Compound & Symmetry & Method & Average volume per atom [Å³/atom] \\
\hline
InVTi & I4mm, tetragonal & PET-OMat-S (machine-learned potential) & 17.6 \\